DFT results

## Ag3P2O7 (No. 74)
DFT-r2SCAN results
effective mass of electrons along the crystallographic a axis: 1.4 m_0
electron effective mass along b: 1.4 m_0
electron effective mass along c: 4.8 m_0

## Cu2AsSe3 (No. 43)
DFT-r2SCAN results
mean atoms-in-molecules (AIM) basin volume for Cu: 15.0 Å³
mean atoms-in-molecules (AIM) basin volume for As: 22.1 Å³
mean atoms-in-molecules (AIM) basin volume for Se: 27.2 Å³